Simulation summary

orthorhombic NaO₃Ta in Pnma, orthorhombic was studied in r²SCAN, where its mean Bader charge (Na) equals 0.89 e, its mean Bader charge (Ta) equals 3.05 e and its mean Bader charge (O) equals -1.32 e.